Relaxed structures from a DFT study of these cases:
- a layer of atomic N on the Si-terminated hexagonal MoSi2(10-11) surface; 5.6 N atoms/nm²
- subsurface interstitial N under the Si-terminated hexagonal MoSi2(10-11) surface
- inward diffusion of N at the Si-terminated hexagonal MoSi2(10-11) surface
- outward diffusion of N at the Si-terminated hexagonal MoSi2(10-11) surface
- the transition state for diffusion of N into the Si-terminated hexagonal MoSi2(10-11) surface

They can include metastable forms, forms that only their symmetry keeps from distorting, and reference structures, such as a clean host or a free molecule. Many lattices were held, and may come from another functional. Learned potentials proposed many of the starting structures, and made any amorphous part.

A slab (18 Mo, 4 N and 40 Si atoms), relaxed in rev-vdW-DF2 with the first 18 atoms held:
62
Lattice="8.0505 0 0 -2.6412 8.8361 0 0 0 23.8" pbc="T T F"
Si 4.406 2.539 5.5
Si 6.859 3.272 5.518
Si 3.085 6.957 5.5
Si 5.538 7.69 5.518
Si 1.932 0.578 6.096
Si 0.611 4.996 6.096
Mo 4.406 0.114 6.648
Si 6.879 0.835 6.639
Mo 3.085 4.532 6.648
Si 5.559 5.253 6.639
Mo 0.622 2.592 7.217
Mo -0.699 7.01 7.217
Si 3.085 2.107 7.795
Mo 5.548 2.862 7.786
Si 1.764 6.525 7.795
Mo 4.228 7.28 7.786
Si 0.632 0.189 8.338
Si -0.689 4.607 8.338
Si 5.498 0.479 8.895
Si 1.747 4.174 8.871
Si 4.178 4.897 8.895
Si 0.426 8.592 8.871
Si 7.302 2.177 9.503
Si 5.981 6.595 9.503
Mo 1.729 1.72 10.062
Si 4.2 2.437 10.056
Mo 0.408 6.138 10.062
Si 2.88 6.855 10.056
Mo 5.969 4.2 10.63
Mo 4.649 8.618 10.63
Mo 4.179 0.051 11.191
Si 0.4 3.71 11.202
Mo 2.859 4.469 11.191
Si -0.921 8.128 11.202
Si 5.968 1.771 11.774
Si 4.647 6.189 11.774
Si 0.363 1.341 12.282
Si -0.958 5.759 12.282
Si 2.814 2.107 12.415
Si 1.494 6.525 12.415
Si 4.59 3.809 13.019
Si 3.269 8.227 13.019
Mo -0.957 3.322 13.419
Mo -2.277 7.74 13.419
Si 1.507 4.089 13.473
Si 0.186 8.507 13.473
Mo 4.663 1.353 14.1
Mo 3.342 5.771 14.1
Mo 1.373 1.661 14.526
Mo 0.053 6.079 14.526
Si 7.119 0.844 14.734
Si 5.798 5.262 14.734
Si 3.109 3.591 15.56
Si 1.788 8.009 15.559
Si 6.14 2.766 15.835
Si 4.819 7.184 15.835
N 4.455 2.622 16.029
Si 0.183 3.935 15.954
N 3.135 7.04 16.029
Si -1.137 8.354 15.954
N 1.617 2.981 16.222
N 0.296 7.399 16.222

A slab (18 Mo, 4 N and 40 Si atoms), relaxed in rev-vdW-DF2 with the first 18 atoms held:
62
Lattice="8.0505 0 0 -2.6412 8.8361 0 0 0 23.8" pbc="T T F"
Si 4.406 2.539 5.5
Si 6.859 3.272 5.518
Si 3.085 6.957 5.5
Si 5.538 7.69 5.518
Si 1.932 0.578 6.096
Si 0.611 4.996 6.096
Mo 4.406 0.114 6.648
Si 6.879 0.835 6.639
Mo 3.085 4.532 6.648
Si 5.559 5.253 6.639
Mo 0.622 2.592 7.217
Mo -0.699 7.01 7.217
Si 3.085 2.107 7.795
Mo 5.548 2.862 7.786
Si 1.764 6.525 7.795
Mo 4.228 7.28 7.786
Si 0.632 0.189 8.338
Si -0.689 4.607 8.338
Si 5.498 0.479 8.895
Si 1.747 4.174 8.871
Si 4.178 4.897 8.895
Si 0.426 8.592 8.871
Si 7.302 2.177 9.503
Si 5.981 6.595 9.503
Mo 1.729 1.72 10.062
Si 4.2 2.437 10.056
Mo 0.408 6.138 10.062
Si 2.879 6.855 10.056
Mo 5.969 4.2 10.63
Mo 4.649 8.618 10.63
Mo 4.18 0.051 11.19
Si 0.4 3.71 11.201
Mo 2.859 4.469 11.19
Si -0.921 8.128 11.201
Si 5.968 1.771 11.773
Si 4.647 6.189 11.773
Si 0.362 1.341 12.283
Si -0.959 5.759 12.283
Si 2.814 2.106 12.414
Si 1.493 6.524 12.414
Si 4.589 3.808 13.02
Si 3.268 8.226 13.02
Mo -0.958 3.323 13.418
Mo -2.278 7.741 13.418
Si 1.507 4.089 13.475
Si 0.186 8.507 13.475
Mo 4.663 1.352 14.1
Mo 3.343 5.77 14.1
Mo 1.374 1.659 14.526
Mo 0.053 6.077 14.526
Si 7.119 0.845 14.734
Si 5.799 5.263 14.734
Si 3.112 3.587 15.559
Si 1.791 8.005 15.559
Si 6.139 2.772 15.831
Si 4.818 7.189 15.831
N 4.457 2.621 16.036
Si 0.187 3.933 15.953
N 3.136 7.04 16.037
Si -1.134 8.351 15.953
N 1.62 2.977 16.223
N 0.299 7.395 16.222

A slab (18 Mo, 4 N and 40 Si atoms), relaxed in rev-vdW-DF2 with the first 18 atoms held:
62
Lattice="8.0505 0 0 -2.6412 8.8361 0 0 0 23.8" pbc="T T F"
Si 4.406 2.539 5.5
Si 6.859 3.272 5.518
Si 3.085 6.957 5.5
Si 5.538 7.69 5.518
Si 1.932 0.578 6.096
Si 0.611 4.996 6.096
Mo 4.406 0.114 6.648
Si 6.879 0.835 6.639
Mo 3.085 4.532 6.648
Si 5.559 5.253 6.639
Mo 0.622 2.592 7.217
Mo -0.699 7.01 7.217
Si 3.085 2.107 7.795
Mo 5.548 2.862 7.786
Si 1.764 6.525 7.795
Mo 4.228 7.28 7.786
Si 0.632 0.189 8.338
Si -0.689 4.607 8.338
Si 5.5 0.477 8.895
Si 1.747 4.175 8.872
Si 4.176 4.898 8.897
Si 0.424 8.592 8.871
Si 7.304 2.179 9.502
Si 5.986 6.598 9.503
Mo 1.726 1.719 10.06
Si 4.203 2.443 10.051
Mo 0.413 6.139 10.069
Si 2.882 6.856 10.055
Mo 5.974 4.208 10.612
Mo 4.656 8.619 10.629
Mo 4.17 0.046 11.189
Si 0.4 3.71 11.205
Mo 2.861 4.467 11.186
Si -0.924 8.123 11.216
Si 5.965 1.771 11.756
Si 4.646 6.191 11.766
Si 0.36 1.354 12.304
Si -0.967 5.766 12.308
Si 2.823 2.104 12.384
Si 1.486 6.522 12.43
Si 4.601 3.821 13.025
Si 3.262 8.231 12.996
Mo -0.974 3.337 13.374
Mo 5.719 7.724 13.429
Si 1.474 4.106 13.505
Si 0.161 8.483 13.506
Mo 4.668 1.355 14.108
Mo 3.331 5.761 14.094
Mo 1.453 1.689 14.495
Mo 0.082 6.068 14.574
Si 7.161 0.919 14.676
Si 5.798 5.348 14.7
Si 3.193 3.35 15.276
Si 1.842 8.025 15.517
Si 0.303 3.666 15.82
Si 4.748 7.454 15.846
Si 6.143 2.853 15.862
N 3.125 6.967 15.931
N 4.487 2.588 16.119
N 0.357 7.435 16.177
Si -0.996 8.55 16.196
N -2.304 7.918 17.077

A slab (18 Mo, 4 N and 40 Si atoms), relaxed in rev-vdW-DF2 with the first 18 atoms held:
62
Lattice="8.0505 0 0 -2.6412 8.8361 0 0 0 23.8" pbc="T T F"
Si 4.406 2.539 5.5
Si 6.859 3.272 5.518
Si 3.085 6.957 5.5
Si 5.538 7.69 5.518
Si 1.932 0.578 6.096
Si 0.611 4.996 6.096
Mo 4.406 0.114 6.648
Si 6.879 0.835 6.639
Mo 3.085 4.532 6.648
Si 5.559 5.253 6.639
Mo 0.622 2.592 7.217
Mo -0.699 7.01 7.217
Si 3.085 2.107 7.795
Mo 5.548 2.862 7.786
Si 1.764 6.525 7.795
Mo 4.228 7.28 7.786
Si 0.632 0.189 8.338
Si -0.689 4.607 8.338
Si 5.502 0.472 8.896
Si 1.749 4.173 8.873
Si 4.179 4.898 8.894
Si 0.426 8.595 8.871
Si 7.301 2.177 9.504
Si 5.993 6.598 9.491
Si 2.883 6.858 10.048
Mo 1.723 1.719 10.056
Si 4.21 2.442 10.05
Mo 0.418 6.143 10.075
Mo 5.978 4.214 10.608
Mo 4.656 8.615 10.65
Mo 4.172 0.049 11.201
Si 0.404 3.712 11.187
Mo 2.882 4.463 11.189
Si -0.93 8.122 11.215
Si 4.669 6.199 11.743
Si 5.965 1.772 11.783
Si 0.338 1.374 12.299
Si -0.936 5.757 12.31
Si 2.836 2.079 12.359
Si 1.497 6.528 12.415
Si 4.614 3.788 13.021
Si 3.305 8.238 13.013
Mo -0.975 3.36 13.379
Si 1.466 4.103 13.466
Mo -2.283 7.723 13.464
Si 0.209 8.479 13.478
Mo 3.316 5.753 14.021
Mo 4.703 1.325 14.156
Mo 1.442 1.717 14.445
Mo 0.091 6.058 14.566
Si 5.775 5.324 14.67
Si 7.215 0.711 14.895
Si 3.24 3.272 15.214
Si 1.649 8.008 15.56
Si 6.178 2.771 15.828
Si 0.284 3.667 15.794
N 2.817 6.72 15.774
N 5.241 8.035 15.772
Si -1.119 8.587 15.894
N 4.519 2.648 16.172
N 0.133 7.465 16.264
Si 4.448 6.522 16.437

A slab (18 Mo, 4 N and 40 Si atoms), relaxed in rev-vdW-DF2 with the first 18 atoms held:
62
Lattice="8.0505 0 0 -2.6412 8.8361 0 0 0 23.8" pbc="T T F"
Si 4.406 2.539 5.5
Si 6.859 3.272 5.518
Si 3.085 6.957 5.5
Si 5.538 7.69 5.518
Si 1.932 0.578 6.096
Si 0.611 4.996 6.096
Mo 4.406 0.114 6.648
Si 6.879 0.835 6.639
Mo 3.085 4.532 6.648
Si 5.559 5.253 6.639
Mo 0.622 2.592 7.217
Mo -0.699 7.01 7.217
Si 3.085 2.107 7.795
Mo 5.548 2.862 7.786
Si 1.764 6.525 7.795
Mo 4.228 7.28 7.786
Si 0.632 0.189 8.338
Si -0.689 4.607 8.338
Si 5.499 0.468 8.894
Si 1.741 4.175 8.872
Si 4.173 4.902 8.896
Si 0.423 8.591 8.861
Si 7.303 2.18 9.507
Si 5.991 6.598 9.499
Si 4.199 2.443 10.039
Si 2.877 6.862 10.048
Mo 1.719 1.721 10.066
Mo 0.406 6.135 10.082
Mo 5.973 4.206 10.616
Mo 4.668 8.609 10.655
Mo 4.155 0.029 11.152
Si 0.399 3.698 11.222
Mo 2.858 4.486 11.182
Si -0.928 8.123 11.237
Si 5.95 1.756 11.746
Si 4.676 6.203 11.749
Si -0.922 5.74 12.332
Si 0.311 1.351 12.354
Si 2.747 2.118 12.354
Si 1.522 6.527 12.439
Si 4.592 3.793 12.971
Si 3.344 8.242 12.988
Mo 7.026 3.325 13.381
Si 1.453 4.119 13.549
Mo -2.253 7.719 13.488
Si 0.212 8.447 13.488
Mo 4.594 1.343 13.868
Mo 3.358 5.754 14.04
Mo 1.398 1.754 14.532
Si 5.822 5.299 14.638
Mo 0.113 6.054 14.606
Si 7.31 0.569 15.099
Si 3.351 3.27 15.165
Si 1.918 8.198 15.571
N 2.97 6.818 15.715
Si 5.688 2.694 15.775
Si 0.031 3.667 15.761
N 5.689 0.824 15.865
N 5.446 7.938 15.869
Si -0.961 8.611 15.925
N 0.405 7.625 16.232
Si 4.543 6.474 16.501

A slab (18 Mo, 4 N and 40 Si atoms), relaxed in rev-vdW-DF2 with the first 18 atoms held:
62
Lattice="8.0505 0 0 -2.6412 8.8361 0 0 0 23.8" pbc="T T F"
Si 4.406 2.539 5.5
Si 6.859 3.272 5.518
Si 3.085 6.957 5.5
Si 5.538 7.69 5.518
Si 1.932 0.578 6.096
Si 0.611 4.996 6.096
Mo 4.406 0.114 6.648
Si 6.879 0.835 6.639
Mo 3.085 4.532 6.648
Si 5.559 5.253 6.639
Mo 0.622 2.592 7.217
Mo -0.699 7.01 7.217
Si 3.085 2.107 7.795
Mo 5.548 2.862 7.786
Si 1.764 6.525 7.795
Mo 4.228 7.28 7.786
Si 0.632 0.189 8.338
Si -0.689 4.607 8.338
Si 5.502 0.473 8.896
Si 1.747 4.173 8.86
Si 4.176 4.892 8.89
Si 0.424 8.597 8.872
Si 7.307 2.179 9.507
Si 5.993 6.597 9.49
Si 4.21 2.444 10.042
Si 2.888 6.862 10.033
Mo 1.72 1.717 10.077
Mo 0.414 6.146 10.074
Mo 5.99 4.213 10.603
Mo 4.659 8.618 10.664
Mo 4.165 0.066 11.202
Si 0.414 3.711 11.204
Mo 2.86 4.457 11.154
Si -0.935 8.122 11.217
Si 4.666 6.196 11.729
Si 5.983 1.781 11.779
Si -0.914 5.749 12.337
Si 0.346 1.364 12.357
Si 2.815 2.072 12.392
Si 1.472 6.564 12.358
Si 4.638 3.792 12.913
Si 3.311 8.206 12.95
Mo -0.961 3.392 13.388
Si 1.531 4.056 13.514
Mo -2.264 7.681 13.477
Si 0.188 8.499 13.487
Mo 3.292 5.76 13.886
Mo 4.698 1.384 14.158
Mo 1.383 1.724 14.566
Si 5.861 5.292 14.637
Mo 0.247 6.112 14.648
Si 7.127 0.522 14.851
Si 3.464 3.404 15.172
N 2.335 6.718 15.512
Si 1.429 8.23 15.624
Si 6.25 2.597 15.741
N 4.397 4.96 15.719
Si 0.217 3.77 15.788
N 5.017 7.818 15.779
Si -1.374 8.502 15.958
N -0.019 7.527 16.343
Si 3.836 6.52 16.587

A slab (18 Mo, 4 N and 40 Si atoms), relaxed in rev-vdW-DF2 with the first 18 atoms held:
62
Lattice="8.0505 0 0 -2.6412 8.8361 0 0 0 23.8" pbc="T T F"
Si 4.406 2.539 5.5
Si 6.859 3.272 5.518
Si 3.085 6.957 5.5
Si 5.538 7.69 5.518
Si 1.932 0.578 6.096
Si 0.611 4.996 6.096
Mo 4.406 0.114 6.648
Si 6.879 0.835 6.639
Mo 3.085 4.532 6.648
Si 5.559 5.253 6.639
Mo 0.622 2.592 7.217
Mo -0.699 7.01 7.217
Si 3.085 2.107 7.795
Mo 5.548 2.862 7.786
Si 1.764 6.525 7.795
Mo 4.228 7.28 7.786
Si 0.632 0.189 8.338
Si -0.689 4.607 8.338
Si 5.501 0.479 8.892
Si 1.745 4.172 8.868
Si 4.173 4.898 8.891
Si 0.427 8.593 8.875
Si 7.301 2.175 9.511
Si 5.979 6.593 9.504
Si 2.891 6.854 10.049
Mo 1.719 1.711 10.071
Si 4.203 2.443 10.053
Mo 0.408 6.138 10.067
Mo 5.968 4.208 10.605
Mo 4.638 8.619 10.643
Mo 4.179 0.065 11.198
Si 0.397 3.697 11.19
Mo 2.857 4.458 11.17
Si -0.947 8.106 11.19
Si 5.983 1.791 11.76
Si 4.633 6.203 11.779
Si 1.47 6.559 12.346
Si 0.367 1.323 12.367
Si 2.825 2.115 12.383
Si -0.986 5.707 12.36
Si 4.649 3.917 13.058
Si 3.33 8.248 13.053
Mo -0.953 3.341 13.366
Mo -2.195 7.691 13.4
Si 0.218 8.494 13.4
Si 1.468 4.063 13.478
Mo 3.165 5.806 13.994
Mo 4.68 1.498 14.076
Mo 1.482 1.649 14.601
Mo 0.231 6.093 14.554
Si 7.013 0.811 14.954
Si 3.205 3.407 15.13
N -1.633 6.601 15.435
Si 5.092 5.426 15.502
Si 1.106 8.607 15.601
Si 5.883 3.207 15.717
Si 0.174 3.617 15.719
N 1.941 7 15.751
Si -1.869 8.236 15.961
N 2.206 0.229 16.314
N 4.48 8.493 16.372
Si 3.522 6.973 16.53

A slab (18 Mo, 4 N and 40 Si atoms), relaxed in rev-vdW-DF2 with the first 18 atoms held:
62
Lattice="8.0505 0 0 -2.6412 8.8361 0 0 0 23.8" pbc="T T F"
Si 4.406 2.539 5.5
Si 6.859 3.272 5.518
Si 3.085 6.957 5.5
Si 5.538 7.69 5.518
Si 1.932 0.578 6.096
Si 0.611 4.996 6.096
Mo 4.406 0.114 6.648
Si 6.879 0.835 6.639
Mo 3.085 4.532 6.648
Si 5.559 5.253 6.639
Mo 0.622 2.592 7.217
Mo -0.699 7.01 7.217
Si 3.085 2.107 7.795
Mo 5.548 2.862 7.786
Si 1.764 6.525 7.795
Mo 4.228 7.28 7.786
Si 0.632 0.189 8.338
Si -0.689 4.607 8.338
Si 5.501 0.477 8.893
Si 1.746 4.173 8.866
Si 4.177 4.897 8.889
Si 0.424 8.595 8.871
Si 7.307 2.178 9.507
Si 5.99 6.596 9.499
Si 4.208 2.447 10.04
Si 2.884 6.858 10.042
Mo 1.725 1.721 10.058
Mo 0.41 6.14 10.081
Mo 5.982 4.209 10.602
Mo 4.653 8.619 10.652
Mo 4.167 0.06 11.193
Si 0.399 3.706 11.205
Mo 2.859 4.461 11.165
Si -0.936 8.102 11.215
Si 4.65 6.177 11.723
Si 5.962 1.786 11.76
Si 0.335 1.329 12.324
Si 2.836 2.099 12.363
Si -0.965 5.738 12.415
Si 1.481 6.564 12.361
Si 4.621 3.848 13.015
Si 3.304 8.284 13.014
Mo -0.988 3.356 13.384
Mo 5.753 7.643 13.441
Si 1.496 4.053 13.48
Si 0.174 8.48 13.467
Mo 3.24 5.782 13.957
Mo 4.663 1.389 14.109
Mo 1.417 1.703 14.463
Mo 0.336 6.14 14.666
Si 7.085 0.975 15.017
Si 3.261 3.366 15.142
Si 6.207 5.128 15.057
N 4.947 6.323 15.052
N 2.384 6.904 15.643
Si 1.325 8.35 15.672
Si 0.191 3.546 15.782
Si 5.78 2.978 15.884
Si -1.508 8.595 15.896
Si 4.005 7.068 16.377
N -0.14 7.627 16.352
N 4.8 8.657 16.442

A slab (18 Mo, 4 N and 40 Si atoms), relaxed in rev-vdW-DF2 with the first 18 atoms held:
62
Lattice="8.0505 0 0 -2.6412 8.8361 0 0 0 23.8" pbc="T T F"
Si 4.406 2.539 5.5
Si 6.859 3.272 5.518
Si 3.085 6.957 5.5
Si 5.538 7.69 5.518
Si 1.932 0.578 6.096
Si 0.611 4.996 6.096
Mo 4.406 0.114 6.648
Si 6.879 0.835 6.639
Mo 3.085 4.532 6.648
Si 5.559 5.253 6.639
Mo 0.622 2.592 7.217
Mo -0.699 7.01 7.217
Si 3.085 2.107 7.795
Mo 5.548 2.862 7.786
Si 1.764 6.525 7.795
Mo 4.228 7.28 7.786
Si 0.632 0.189 8.338
Si -0.689 4.607 8.338
Si 5.5 0.479 8.89
Si 1.751 4.172 8.872
Si 4.185 4.889 8.889
Si 0.425 8.592 8.868
Si 7.306 2.181 9.502
Si 5.997 6.596 9.493
Si 4.211 2.45 10.044
Si 2.896 6.841 10.032
Mo 1.721 1.716 10.07
Mo 0.417 6.143 10.085
Mo 5.996 4.214 10.608
Mo 4.642 8.628 10.642
Mo 4.176 0.061 11.202
Si 0.411 3.715 11.188
Mo 2.887 4.46 11.189
Si -0.932 8.126 11.214
Si 5.982 1.809 11.761
Si 4.684 6.173 11.75
Si 0.374 1.373 12.343
Si 2.858 2.087 12.366
Si -0.942 5.757 12.376
Si 1.474 6.502 12.386
Si 3.314 8.098 12.76
Si 4.625 3.795 13.025
Mo -0.954 3.397 13.393
Mo -2.228 7.743 13.414
Si 1.493 4.019 13.476
Si 0.211 8.486 13.464
Mo 3.246 5.722 14.032
Mo 4.631 1.408 14.132
N 3.769 8.827 14.324
Mo 1.487 1.712 14.524
Si 5.83 5.348 14.749
Mo 0.232 6.151 14.687
Si 3.264 3.37 15.211
Si 7.269 1.219 15.373
N 2.247 6.854 15.625
Si 3.894 7.526 15.561
Si 5.852 3.105 15.794
Si 0.2 3.643 15.774
Si 1.218 8.347 15.757
Si -1.582 8.425 15.839
N -0.195 7.542 16.391
N 4.833 8.559 16.607

A slab (18 Mo, 4 N and 40 Si atoms), relaxed in rev-vdW-DF2 with the first 18 atoms held:
62
Lattice="8.0505 0 0 -2.6412 8.8361 0 0 0 23.8" pbc="T T F"
Si 4.406 2.539 5.5
Si 6.859 3.272 5.518
Si 3.085 6.957 5.5
Si 5.538 7.69 5.518
Si 1.932 0.578 6.096
Si 0.611 4.996 6.096
Mo 4.406 0.114 6.648
Si 6.879 0.835 6.639
Mo 3.085 4.532 6.648
Si 5.559 5.253 6.639
Mo 0.622 2.592 7.217
Mo -0.699 7.01 7.217
Si 3.085 2.107 7.795
Mo 5.548 2.862 7.786
Si 1.764 6.525 7.795
Mo 4.228 7.28 7.786
Si 0.632 0.189 8.338
Si -0.689 4.607 8.338
Si 5.504 0.466 8.899
Si 1.748 4.174 8.857
Si 4.182 4.891 8.885
Si 0.424 8.597 8.873
Si 7.293 2.178 9.503
Si 5.993 6.597 9.505
Si 4.211 2.44 10.037
Si 2.903 6.853 10.039
Mo 1.707 1.719 10.056
Mo 0.418 6.146 10.072
Mo 5.975 4.215 10.617
Mo 4.663 8.616 10.691
Mo 4.171 0.062 11.199
Si 0.4 3.727 11.17
Mo 2.864 4.453 11.153
Si -0.936 8.122 11.229
Si 5.985 1.806 11.801
Si 4.667 6.174 11.779
Si 0.342 1.419 12.288
Si 2.856 2.056 12.347
Si -0.902 5.76 12.31
Si 1.514 6.564 12.347
Si 4.597 3.792 12.946
Si 3.353 8.218 12.98
Mo -0.954 3.497 13.435
Si 1.524 4.033 13.437
Mo -2.183 7.583 13.543
Si 0.259 8.494 13.473
Mo 3.219 5.73 13.968
Mo 4.744 1.377 14.122
Mo 1.427 1.671 14.443
N -1.54 5.685 14.496
Mo 0.373 6.167 14.708
Si 7.169 0.713 14.799
Si 3.213 3.27 15.157
Si 5.177 4.921 15.323
N 2.409 6.796 15.607
Si 1.476 8.319 15.641
Si 0.25 3.576 15.763
N 5.028 8.058 15.807
Si 6.026 2.841 15.854
Si -1.326 8.602 15.95
Si 3.995 6.661 16.403
N 0.019 7.61 16.367

A slab (18 Mo, 4 N and 40 Si atoms), relaxed in rev-vdW-DF2 with the first 18 atoms held:
62
Lattice="8.0505 0 0 -2.6412 8.8361 0 0 0 23.8" pbc="T T F"
Si 4.406 2.539 5.5
Si 6.859 3.272 5.518
Si 3.085 6.957 5.5
Si 5.538 7.69 5.518
Si 1.932 0.578 6.096
Si 0.611 4.996 6.096
Mo 4.406 0.114 6.648
Si 6.879 0.835 6.639
Mo 3.085 4.532 6.648
Si 5.559 5.253 6.639
Mo 0.622 2.592 7.217
Mo -0.699 7.01 7.217
Si 3.085 2.107 7.795
Mo 5.548 2.862 7.786
Si 1.764 6.525 7.795
Mo 4.228 7.28 7.786
Si 0.632 0.189 8.338
Si -0.689 4.607 8.338
Si 5.502 0.47 8.896
Si 1.744 4.179 8.863
Si 4.173 4.899 8.893
Si 0.427 8.585 8.884
Si 7.315 2.183 9.49
Si 5.985 6.602 9.503
Si 4.193 2.444 10.036
Mo 1.721 1.703 10.069
Mo 0.41 6.155 10.081
Si 2.881 6.847 10.055
Mo 5.98 4.214 10.605
Mo 4.649 8.607 10.653
Mo 4.188 0.05 11.226
Si 0.409 3.698 11.203
Mo 2.852 4.459 11.154
Si -0.936 8.123 11.233
Si 6.005 1.778 11.689
Si 4.628 6.204 11.795
Si 0.353 1.355 12.324
Si -1.002 5.759 12.291
Si 2.832 2.074 12.362
Si 1.458 6.499 12.45
Si 4.572 3.853 12.955
Si 3.348 8.205 12.979
Mo 7.031 3.309 13.344
Si 1.466 4.087 13.513
Mo -2.267 7.727 13.509
Si 0.231 8.452 13.586
Mo 4.767 1.422 14
Mo 3.266 5.737 14.086
Mo 1.486 1.718 14.485
Mo -0.039 5.926 14.51
Si 7.193 0.84 14.838
Si 5.69 5.195 14.839
N 1.492 8.694 14.944
Si 3.337 3.339 15.148
Si 0.139 3.561 15.721
Si 5.864 2.903 15.756
N 5.197 8.185 15.79
Si 1.511 7.241 15.869
Si -1.097 8.492 15.93
N 2.93 6.507 16.323
Si 4.591 6.616 16.355
N -0.109 7.162 16.442

A slab (18 Mo, 4 N and 40 Si atoms), relaxed in rev-vdW-DF2 with the first 18 atoms held:
62
Lattice="8.0505 0 0 -2.6412 8.8361 0 0 0 23.8" pbc="T T F"
Si 4.406 2.539 5.5
Si 6.859 3.272 5.518
Si 3.085 6.957 5.5
Si 5.538 7.69 5.518
Si 1.932 0.578 6.096
Si 0.611 4.996 6.096
Mo 4.406 0.114 6.648
Si 6.879 0.835 6.639
Mo 3.085 4.532 6.648
Si 5.559 5.253 6.639
Mo 0.622 2.592 7.217
Mo -0.699 7.01 7.217
Si 3.085 2.107 7.795
Mo 5.548 2.862 7.786
Si 1.764 6.525 7.795
Mo 4.228 7.28 7.786
Si 0.632 0.189 8.338
Si -0.689 4.607 8.338
Si 5.501 0.474 8.895
Si 1.744 4.175 8.859
Si 4.174 4.899 8.892
Si 0.424 8.592 8.873
Si 7.307 2.183 9.503
Si 5.986 6.599 9.506
Si 4.2 2.438 10.034
Si 2.884 6.858 10.048
Mo 1.723 1.719 10.066
Mo 0.409 6.138 10.083
Mo 5.974 4.202 10.611
Mo 4.661 8.618 10.634
Mo 2.845 4.464 11.149
Mo 4.169 0.052 11.187
Si 0.405 3.707 11.225
Si -0.924 8.119 11.234
Si 5.987 1.766 11.751
Si 4.651 6.205 11.768
Si 0.381 1.328 12.336
Si -0.963 5.736 12.33
Si 2.805 2.096 12.377
Si 1.466 6.55 12.414
Si 4.578 3.792 12.859
Si 3.302 8.217 12.991
Mo -0.978 3.351 13.399
Mo -2.236 7.698 13.424
Si 0.199 8.546 13.531
Si 1.476 4.139 13.566
Mo 4.723 1.389 14.042
Mo 3.249 5.83 14.036
Si 7.179 0.934 14.634
Mo 1.503 1.74 14.561
Mo 0.068 6.18 14.623
Si 5.502 4.897 14.8
Si 3.339 3.373 15.132
N 6.123 6.435 15.301
Si 2.041 7.9 15.401
Si 0.205 3.655 15.787
Si 5.94 2.845 15.888
N 3.447 7.03 15.942
Si 5.061 7.47 16.222
N 0.541 7.584 16.221
Si -0.729 8.786 16.372
N -2.084 8.352 17.28

A slab (18 Mo, 4 N and 40 Si atoms), relaxed in rev-vdW-DF2 with the first 18 atoms held:
62
Lattice="8.0505 0 0 -2.6412 8.8361 0 0 0 23.8" pbc="T T F"
Si 4.406 2.539 5.5
Si 6.859 3.272 5.518
Si 3.085 6.957 5.5
Si 5.538 7.69 5.518
Si 1.932 0.578 6.096
Si 0.611 4.996 6.096
Mo 4.406 0.114 6.648
Si 6.879 0.835 6.639
Mo 3.085 4.532 6.648
Si 5.559 5.253 6.639
Mo 0.622 2.592 7.217
Mo -0.699 7.01 7.217
Si 3.085 2.107 7.795
Mo 5.548 2.862 7.786
Si 1.764 6.525 7.795
Mo 4.228 7.28 7.786
Si 0.632 0.189 8.338
Si -0.689 4.607 8.338
Si 5.504 0.475 8.89
Si 1.751 4.17 8.861
Si 4.181 4.9 8.893
Si 0.423 8.596 8.876
Si 7.318 2.179 9.491
Si 5.982 6.612 9.517
Si 4.22 2.444 10.037
Si 2.885 6.866 10.034
Mo 1.741 1.709 10.078
Mo 0.392 6.129 10.056
Mo 5.98 4.224 10.617
Mo 4.677 8.632 10.661
Mo 4.193 0.078 11.169
Si 0.399 3.68 11.205
Mo 2.877 4.444 11.161
Si -0.891 8.124 11.263
Si 5.99 1.822 11.757
Si 4.636 6.232 11.765
Si 1.349 6.081 12.321
Si 0.4 1.371 12.354
Si 2.863 2.089 12.385
Si -1.033 5.751 12.407
N 2.059 7.555 12.878
Si 4.646 3.855 12.999
Si 3.538 8.498 13
Mo -0.966 3.352 13.389
Mo -2.221 7.756 13.514
Si 0.375 8.429 13.523
Si 1.477 4.058 13.609
Mo 3.286 5.785 13.995
Mo 4.717 1.436 14.185
Mo 1.5 1.759 14.537
Mo 0.057 6.051 14.708
Si 5.702 5.289 14.917
Si 7.179 0.911 14.953
Si 3.351 3.428 15.152
N 2.61 6.83 15.709
Si 1.521 8.195 15.715
Si 5.89 3.051 15.81
Si 0.15 3.587 15.805
N 5.086 8.198 15.829
Si -1.24 8.599 15.909
Si 4.239 6.678 16.376
N 0.015 7.508 16.36

A slab (18 Mo, 4 N and 40 Si atoms), relaxed in rev-vdW-DF2 with the first 18 atoms held:
62
Lattice="8.0505 0 0 -2.6412 8.8361 0 0 0 23.8" pbc="T T F"
Si 4.406 2.539 5.5
Si 6.859 3.272 5.518
Si 3.085 6.957 5.5
Si 5.538 7.69 5.518
Si 1.932 0.578 6.096
Si 0.611 4.996 6.096
Mo 4.406 0.114 6.648
Si 6.879 0.835 6.639
Mo 3.085 4.532 6.648
Si 5.559 5.253 6.639
Mo 0.622 2.592 7.217
Mo -0.699 7.01 7.217
Si 3.085 2.107 7.795
Mo 5.548 2.862 7.786
Si 1.764 6.525 7.795
Mo 4.228 7.28 7.786
Si 0.632 0.189 8.338
Si -0.689 4.607 8.338
Si 0.408 8.595 8.818
Si 5.491 0.482 8.881
Si 1.744 4.172 8.867
Si 4.174 4.879 8.891
Si 7.325 2.178 9.48
Si 5.982 6.591 9.501
Si 4.221 2.417 10.048
Si 2.875 6.8 10.047
Mo 1.724 1.698 10.073
Mo 0.4 6.125 10.09
Mo 5.98 4.226 10.619
Mo 4.618 8.622 10.705
Mo 1.385 8.82 11.11
Si 0.433 3.709 11.223
Mo 2.883 4.438 11.164
Si -0.972 8.072 11.252
Si 6.141 1.922 11.702
Si 4.661 6.211 11.818
N 5.686 0.304 12.228
Si 0.452 1.338 12.38
Si 2.868 2.101 12.366
Si -0.917 5.73 12.387
Si 1.503 6.507 12.438
Si 4.672 3.819 12.982
Mo -0.919 3.335 13.405
Si 1.518 4.079 13.547
Si 3.487 8.08 13.52
Si 0.263 8.42 13.5
Mo -2.161 7.712 13.57
Mo 3.343 5.712 14.023
Mo 4.8 1.275 14.077
Mo 1.58 1.734 14.542
Mo 0.141 6.033 14.667
Si 5.82 5.237 14.867
Si 7.315 0.861 14.98
Si 3.466 3.307 15.194
Si 1.678 8.037 15.62
Si 5.901 2.876 15.81
Si 0.185 3.584 15.806
N 2.822 6.753 15.893
N 5.285 8.148 15.887
Si -1.062 8.615 15.99
N 0.175 7.477 16.343
Si 4.472 6.606 16.409
